Within transition-state theory on HSE06-D3(BJ)//r2SCAN+rVV10 (no better than guessing on published processes), the initial uptake of HfCl4 after the inhibitor trimethoxy(propyl)silane (100 Pa; a full layer wherever it stays) on native copper oxide, modeled as Cu2O(100) with 5.6 bridging OH groups per nm², versus amorphous SiO2 with 4.1 OH groups per nm² (precursor at 10 Pa) (remark: r2SCAN+rVV10 missed its lab check on sticking probabilities; first steps on ideal surfaces, not a film's selectivity; one patch of a glass that a learned potential made; the slab has a lower form; this approach missed its lab check on selectivity) is found to have a log₁₀ of the uptake-rate ratio of oxidized Cu to SiO2 at 150 °C of 0.0, a log₁₀ of the uptake-rate ratio of oxidized Cu to SiO2 at 250 °C of 0.0 and a log₁₀ of the uptake-rate ratio of oxidized Cu to SiO2 at 350 °C of 0.0.